Compound, Symmetry, Case, Theory, Remark, Result
TaYN2O, "Pmc21, orthorhombic", -, SevenNet-0 (machine-learned potential), -, lowest ω_opt(Γ) (< 0 if imaginary) 73.93 1/cm
PdNi2Sn, P4/mmm, "Cd substituting for Pd, 1 in 8", DFT-HSE06, doubtful: it includes the strain energy of another functional's geometry, substitutional energy 0.98 eV
Ag2SrBa2, "P4/mbm, tetragonal", "neutral vacant silver site, supercell size: 30 atoms, reference: pure elements", DFT-PBEsol, -, energy of formation 0.72 eV
ordered Mg0.5Zn0.5Hf2, "P4/mmm, tetragonal", "(110) surface plane, slab thickness = 8.9 Å", DFT-HSE06, doubtful: it includes the strain energy of another functional's geometry, γ_surf 1.87 J/m2
InPdHf, "P31m, trigonal", "tin atom occupying an indium lattice site, substitution level 1/9", rev-vdW-DF2, doubtful: it includes the strain energy of another functional's geometry, substitutional energy 0.20 eV
ordered LaP0.8As0.2, "Immm, orthorhombic", -, DFT-PBEsol, -, DOS near EF (about ±0.2 eV) 0.123 states/eV per atom; modulus of rigidity (Hill average) 45.20 GPa; isotropic Young's modulus in the Voigt–Reuss–Hill (VRH) scheme 113.2 GPa; Voigt-Reuss-Hill Poisson ratio ν_VRH 0.253; longitudinal sound velocity vl (polycrystalline) 4.992 km/s; transverse acoustic velocity vT in polycrystalline form 2.872 km/s
MgLa2Al, P4/mmm, "neutral Mg-on-Al antisite, 32-atom cell, from the pure elements", r2SCAN+SOC, doubtful: it includes the strain energy of another functional's geometry, energy of formation 0.47 eV
MnIn2GeO6, R3, -, DFT-HSE06, -, calculated highest occupied to lowest unoccupied eigenvalue gap 1.826 eV; maximum local spin moment 4.568 Bohr magnetons
Cu5Sb, "C2/m, monoclinic", "(010) surface plane, slab thickness = 7.5 Å", DFT (LDA), doubtful, DOS near EF (about ±0.2 eV) 0.214 states/eV per atom
BaCu2SnSe4, Ama2, "Ga substituting for Sn, 1 in 4", DFT-r2SCAN, -, substitutional energy -0.44 eV
NbHg2F6, "P-31m, trigonal", "(10-10) surface plane, slab thickness = 4.3 Å", DFT-HSE06, -, DOS near EF (about ±0.2 eV) 0.436 states/eV per atom
GaAl3Sb4, I-42m, "Bi substituting for Sb, 1 in 20", optB86b-vdW, doubtful: it includes the strain energy of another functional's geometry, substitutional energy 0.46 eV